DFT results

r2SCAN predicts that the (0001) surface plane of hexagonal TaPt3 [#194] has a work function of 5.16 eV.
r2SCAN predicts that the (0 1 2) surface plane of β-TiCu3 has a work function of 4.69 eV.
r2SCAN predicts that the (1 1 0) surface plane of L21 Co2FeAl has a work function of 4.77 eV.
r2SCAN+rVV10 gives the (1 0 0) surface plane of half-Heusler TiNiSb a work function of 4.08 eV.
r2SCAN+rVV10 predicts that the (101) surface of La6GaSi2 [Immm] has a work function of 3.31 eV.
r2SCAN predicts that the (2-1-12) surface plane of trigonal La6Ir2Pt [#162] has a work function of 2.81 eV.
r2SCAN gives the (0001) surface plane of hexagonal ReRu3 [#194] a work function of 4.87 eV.
r2SCAN+rVV10 gives the (1 1 3) surface plane of tetragonal ErTl7 [#123] a work function of 3.81 eV.